ZrPt2S2Te4 (P3m1)
functional: r2SCAN+rVV10
density of states within about 0.4 eV of the Fermi energy: 0.385 states/eV per atom

InBi (P4/nmm), (101) surface, 13.8 Å film
functional: HSE
vacuum work function: 4.01 eV

Sr2PdO4 (Pbam)
functional: OFR2
remark: doubtful: it includes the strain energy of another functional's geometry
ΔH_f: -1.92 eV atom⁻¹

HfSn2PtS8 (P3m1), neutral tin-site vacancy (site 1 of 2), 36-atom supercell, referenced to the pure elements
functional: optPBE-vdW
remark: doubtful: it includes the strain energy of another functional's geometry
formation enthalpy: 3.06 eV